| Crystal | Space group | Method | Formation enthalpy [eV per atom] |
|---|---|---|---|
| Pb2MnNbO6 | P1, triclinic | r2SCAN+rVV10 | -2.11 |
| CsYNb2O7 | Amm2, orthorhombic | r2SCAN | -3.03 |